Calculated properties

amorphous InGaZnO4 slab bearing 6.9 OH per square nanometer of surface, band of the O-H stretch of OH bonded to Ga and In (2 modes per cell) at the reacting site before the step O-H* + AlMe3 → O-AlMe2* + CH4, lateral cell size 1.2 nm²
functional: rev-vdW-DF2
remark: such values missed their lab check in r2SCAN+rVV10; one small patch, and a learned potential made the glass
harmonic wavenumber (intensity-weighted mean): 3656 cm-1

HfSiO4 in I41/amd, complex formed by a substitutional N impurity at the O site and a Si-on-Hf antisite, charge 0, Cs symmetry, local vibrational mode: the 3rd highest of 3, mostly of atoms other than the defect's Si and N, in a phonon gap
functional: r²SCAN
remark: its lab check passed, but had no case like this; may depend on the cell's size and k-points; may lie within the host's longitudinal optical band
harmonic wavenumber: 700 cm-1
harmonic wavenumber (³⁰Si in place of ²⁸Si at the defect's Si): 699 cm-1

(10-10) surface of α-quartz SiO2 bearing 7.6 vicinal silanols per nm², band of the bend of OH bonded to Si (6 modes per cell) at the reacting site before the step O-H* + HfCl4 → O-HfCl3* + HCl, lateral cell size 1.3 nm²
functional: r2SCAN+rVV10
remark: such values missed their lab check in r2SCAN+rVV10
harmonic wavenumber (intensity-weighted mean): 1026 cm-1
harmonic wavenumber with D in place of H: 786 cm-1

clean Co(0001) surface, band of the bend of NH bonded to C and two Co (the 3rd highest in wavenumber of 3 such; one mode per cell) at the reacting site after the step aniline → NHPh* + H* (aniline dissociates at a bond to H), lateral cell size 0.8 nm²
functional: PBEsol
remark: such values missed their lab check in r2SCAN+rVV10; the product may have lower forms
harmonic wavenumber: 612 cm-1

bare Ru(0001), band of the skeletal bend at Co bonded to six C and three Ru (mixed with the skeletal bend at Ru bonded to C, O and 9 Ru; one mode per cell) at the reacting site after the step CoCp(CO)2 → Co(C5H5)(CO)* + CO*, 1.0 nm² cell
functional: rev-vdW-DF2
remark: such values missed their lab check in r2SCAN+rVV10; the product may have lower forms
harmonic wavenumber: 449 cm-1

clean Mo(110) surface, loss peak (mostly the umbrella of CH3 bonded to C; the lower in wavenumber of 2 such) in the infrared difference spectrum (after less before, reacting groups only, field normal to the surface, 20 cm-1 line width) of the step Et* + H* → C2H6 (earlier: C2H6 dissociates at a bond to H), lateral cell size 1.1 nm²
functional: r2SCAN+rVV10
remark: such values missed their lab check in r2SCAN+rVV10; the product may have lower forms
harmonic wavenumber: 1419 cm-1

3C-SiC in F-43m, complex formed by a substitutional B impurity at the Si site and a substitutional P impurity at the Si site, 3C polytype, charge 0, Cs symmetry, local vibrational mode: the 3rd highest of 4, in a phonon gap
functional: HSE06 at r2SCAN's lattice
remark: its lab check passed, but had no case like this
harmonic wavenumber: 713 cm-1

β-Si3N4(0001) with 6.0 NH2/nm² and 6.0 NH/nm², band of the antisymmetric N-H stretch of weakly hydrogen-bonded NH2 bonded to Hf and Si (one mode per cell) at the reacting site before the step N-Hf(NH2)(NEtMe)2* + NH3 → N-Hf(NH2)2(NEtMe)* + HNEtMe (earlier: Hf(NEtMe)4 binds at N-H and loses NEtMe as HNEtMe, then NH3 replaces the grafted group's NEtMe with NH2, releasing HNEtMe), lateral cell size 1.5 nm²
functional: rev-vdW-DF2
remark: such values missed their lab check in r2SCAN+rVV10
harmonic wavenumber: 3421 cm-1